1. (0001)-oriented beta-Si3N4 with surface concentrations of 6.0 NH2/nm2 and 6.0 NH/nm2, reaction Al-N-H* + Ti(NMe2)4 → Al-N-Ti(NMe2)3* + HNMe2 (next cycle's ligand exchange; following N-H* + AlMe3 → N-AlMe2* + CH4 and then N-AlMe2* + NH3 → N-AlMe(NH2)* + CH4 and then N-AlMe(NH2)* + NH3 → N-Al(NH2)2* + CH4; the grafted Al is bonded to one N and two NH2 of the surface), cell area 1.50 nm²: r2SCAN+rVV10 (remark: this method missed its lab check on barriers) activation barrier (from the adsorbed state) 0.66 eV, transition-state energy (relative to the separated reactants) -0.23 eV, reverse barrier (from the adsorbed products) 0.56 eV, overall barrier (largest rise from any state to a later one, desorption included) 0.66 eV
2. dehydroxylated α-quartz SiO2(0001) with siloxane bridges, etch step (*O)3SiF + HF(g) → (*O)2SiF2 + *OH (HF breaking the Si-O back bond; once the site has reacted with 1 HF), cell area 1.44 nm²: HSE06-D3(BJ)//r2SCAN+rVV10 with a CCSD(T) cluster correction (remark: r2SCAN+rVV10 missed its lab check on barriers) activation barrier (from the adsorbed state) 1.35 eV, transition-state energy (relative to the separated reactants) 1.08 eV, reverse barrier 0.81 eV
3. otherwise H-covered Ge(110), reaction I* + H* → HI(g) (recombinative desorption) at two top atoms that face each other across a trough (Ge-I and Ge-H), 1.36 nm² cell: RPBE//r2SCAN+rVV10 (remark: r2SCAN+rVV10 missed its lab check on barriers; no saddle was found) activation barrier 1.92 eV